AlN, substitutional calcium impurity at the aluminum site adjacent to a substitutional oxygen impurity at the nitrogen site, charge +1, spin 1/2, about C1 symmetry, nucleus: Al with 4 N at 1.86 to 1.91 Å, 1.91 Å from the atom with the most spin / PBEsol on HSE06 geometries (remark: the isotropic part lacks core polarization) / isotropic ²⁷Al hyperfine coupling a: -19.8 MHz / axial ²⁷Al hyperfine coupling b (A∥ = a + 2b): 0.45 MHz
α-Al₂O₃ (space group R-3c), substitutional carbon impurity at the aluminum site adjacent to a substitutional silicon impurity at the aluminum site, charge -1, spin 1/2, about C1 symmetry, nucleus: Al with 6 O at 1.81 to 2.07 Å, 2.82 Å from the atom with the most spin / DD-PBE0 on HSE06 geometries (remark: the isotropic part lacks core polarization) / isotropic ²⁷Al hyperfine coupling a: 18.2 MHz / axial ²⁷Al hyperfine coupling b (A∥ = a + 2b): 1.63 MHz